{"compound": "gas-phase dissociation InCl2(OMe) → InCl2 + OCH3", "method": "r2SCAN-D4//ωB97X-D3(BJ)", "remark": "not checked against measurements", "bond dissociation energy at 0 K [eV]": 2.63}
{"compound": "the gas-phase dissociation AsMe2Ph → AsMePh + CH3", "method": "PBE0-D3(BJ)//ωB97X-D3(BJ)", "remark": "not checked against measurements", "bond dissociation energy at 0 K [eV]": 2.58}
{"compound": "gas-phase dissociation Te(OH)(OiPr) → Te(OiPr) + OH", "method": "B2GP-PLYP-D3(BJ)//ωB97X-D3(BJ)", "remark": "not checked against measurements", "bond dissociation energy at 0 K [eV]": 2.80}
{"compound": "gas-phase dissociation SiH2(NEt2) → SiH2 + NEt2", "method": "CCSD(T)//ωB97X-D3(BJ)", "remark": "not checked against measurements", "bond dissociation energy at 0 K [eV]": 2.93}
{"compound": "bond scission in a free SnCl3(OCH2CF3) molecule to form SnCl3 and OCH2CF3", "method": "r2SCAN-D4//ωB97X-D3(BJ)", "remark": "not checked against measurements", "bond dissociation energy at 0 K [eV]": 2.90}
{"compound": "gas-phase dissociation SiF3(acac) → SiF3 + acac", "system": "acac: acetylacetonato", "method": "B2GP-PLYP-D3(BJ)//ωB97X-D3(BJ)", "remark": "not checked against measurements", "bond dissociation energy at 0 K [eV]": 4.79}
{"compound": "vapor-phase elimination of atomic F from RhH2F to give RhH2", "method": "B2GP-PLYP-D3(BJ)//ωB97X-D3(BJ)", "remark": "not checked against measurements; a species has a lower, rearranged form", "bond dissociation energy at 0 K [eV]": 3.61}
{"compound": "vapor-phase elimination of atomic Cl from TaCl4(O2CH) to give TaCl3(O2CH)", "method": "PBE0-D3(BJ)//ωB97X-D3(BJ)", "remark": "not checked against measurements", "bond dissociation energy at 0 K [eV]": 3.82}
{"compound": "the gas-phase dissociation GaH(OMe)2 → GaH(OMe) + OCH3", "method": "B2GP-PLYP-D3(BJ)//ωB97X-D3(BJ)", "remark": "not checked against measurements", "bond dissociation energy at 0 K [eV]": 3.92}
{"compound": "the gas-phase dissociation 4-MeOC6H4NH2 → C7H7O (SMILES COc1cc[c]cc1) + NH2", "system": "parent molecule: 4-methoxyaniline", "method": "r2SCAN-D4//ωB97X-D3(BJ)", "remark": "not checked against measurements", "bond dissociation energy at 0 K [eV]": 4.14}
{"compound": "the gas-phase dissociation CoF2Cl → CoF2 + Cl", "method": "PBE0-D3(BJ)//ωB97X-D3(BJ)", "remark": "not checked against measurements", "bond dissociation energy at 0 K [eV]": 2.07}
{"compound": "gas-phase dissociation GaMe2(OSiH3) → GaMe(OSiH3) + CH3", "method": "CCSD(T)//ωB97X-D3(BJ)", "remark": "not checked against measurements", "bond dissociation energy at 0 K [eV]": 3.23}
{"compound": "gas-phase dissociation SnMeI3 → SnI3 + CH3", "method": "r2SCAN-D4//ωB97X-D3(BJ)", "remark": "not checked against measurements", "bond dissociation energy at 0 K [eV]": 2.31}
{"compound": "bond scission in a free Ta(OH) molecule yielding Ta and OH", "method": "CCSD(T)//ωB97X-D3(BJ)", "remark": "not checked against measurements; includes a large, rough spin-orbit shift; spin-contaminated; an atom's spin-orbit lowering may be too small", "bond dissociation energy at 0 K [eV]": 4.79}
{"compound": "vapor-phase elimination of atomic F from SnF3I to give SnF2I", "method": "PBE0-D3(BJ)//ωB97X-D3(BJ)", "remark": "not checked against measurements", "bond dissociation energy at 0 K [eV]": 4.35}
{"compound": "the gas-phase dissociation SnCl3(NH2) → SnCl2(NH2) + Cl", "method": "B2GP-PLYP-D3(BJ)//ωB97X-D3(BJ)", "remark": "not checked against measurements", "bond dissociation energy at 0 K [eV]": 3.53}